First-principles data

Cu₃Pt (space group I4/mmm, tetragonal), (100) slab, 3.7 Å film / PBEsol / surface energy: 2.0 J/m²
FePt4Zn (space group P4/mmm), (101) surface, 10.6 Å film / HSE06 (remark: doubtful: the cells may be in different spin or electronic states, so their differences needn't come from the stated change) / largest local spin magnetic moment μ_spin: 3.716 μB
Al₃Ga₃S₆Se₂Te (space group Cm, monoclinic) / DD-r2SCANH / computed energy band gap: 2.0 eV
Cd₂OS (space group Cm, monoclinic), (010) slab, 5.8 Å film / r2SCAN / computed lowest direct bandgap: 1.552 eV
Co2Pt, (110) film, about 7 Å thick ({100} on the underlying cubic axes), with Rh for the outermost Co / LDA / electron work function: 5.6 eV
Mg₅Si₃ (space group I4/mcm, tetragonal) / PBEsol / lattice constant a: 6.741 Å / c lattice constant: 13.47 Å
Cu₈P (space group I4/mmm, tetragonal), (100) slab, 7.6 Å film / PBEsol / surface energy: 1.7 J/m²
ordered Sn₀.₅Ge₀.₅Bi₂Te₄ (space group Cm, monoclinic), free-standing 2D crystal, 2 layers / rev-vdW-DF2 (remark: doubtful) / electron work function: 5.3 eV
ordered BaZr₀.₅Ti₀.₅O₃ (space group P4mm, tetragonal), point defect Fe_Ti, 1 in 4 / r2SCAN / total spin magnetic moment of the cell: 4 μB / largest local spin magnetic moment μ_spin: 3.218 μB
Si3GeSn2 (space group P3m1), Al substituting for Si (site 5 of 6), 1 in 18 / r2SCAN / lattice constant a: 4.102 Å / c lattice constant: 20.73 Å / ⟨d_NN⟩ (dopant site, 4-fold coordination): 2.557 Å / volume change per atom: 0.397 %
Ag₃MnO₈P₂ (space group P1̄, triclinic), point defect Va_Ag⁰ (5-fold site), 42-atom cell / r2SCAN+rVV10 / computed largest E_g near the Fermi energy: 1.068 eV / computed energy gap between occupied and unoccupied states: 1.068 eV
AgSScSe₂Sr (space group Cmcm, orthorhombic), (110) slab, 7.7 Å film / HISS / ionization potential (IP): 5.6 eV